First-principles data

[DFT-r2SCAN] Ba2PbPuO6 (space group Fm-3m): conduction-band density-of-states effective mass = 3.6 m₀, effective density of states for electrons at T = 300 K = 1.7e+20 per cm³, spacing of the two lowest conduction bands in the spin channel of the CBM = 0.33 eV, density of states effective mass of holes = 30 m₀, valence band effective density of states N_v at 300 K = 4.1e+21 per cm³, ΔE to next VB (same spin) = 0.00 eV
[DFT-r2SCAN] cubic Ba₄AgTa₃O₁₂ (space group Im3̄m, no. 229): conduction-band density-of-states effective mass = 4.7 m₀, effective density of states for electrons at T = 300 K = 2.6e+20 per cm³, energy of the next conduction band above the lowest one = 0.00 eV, hole effective mass m_p* = 0.87 m₀, density of states effective mass of holes = 5.9 m₀, valence band effective density of states N_v at 300 K = 3.6e+20 per cm³